Calculated properties

formula	case	method	remark	result
InAlP2 (space group P-4m2) in which Cd replaces 6.25% of the In atoms (6.8×10²⁰ cm⁻³)	chemically ordered alloy, periodic neutral impurities, r2SCAN lattice of the undoped host, spin-orbit coupling neglected	r²SCAN	not checked against measurements	band velocity relative to the undoped band's (corrected for the array's band folding, at the Fermi surface) 0.96; spectral weight kept by the unfolded band (at the Fermi surface) 86 %; share of the band on Cd (at the Fermi surface) 4.4 %; share of the band on the replaced atom before doping (at the Fermi surface) 1.1 %
Cl-doped cubic ZnS (F-43m) with 6.25% of the S sites substituted (1.6×10²¹ cm⁻³)	regularly spaced neutral dopants, constrained to the pristine r2SCAN cell, no SO coupling	TASK on r²SCAN geometries	not checked against measurements	band velocity relative to the undoped band's (corrected for the array's band folding, at the Fermi surface) 1.05; spectral weight kept by the unfolded band (at the Fermi surface) 73 %; share of the band on Cl (at the Fermi surface) 5.6 %; share of the band on the replaced atom before doping (at the Fermi surface) 3.2 %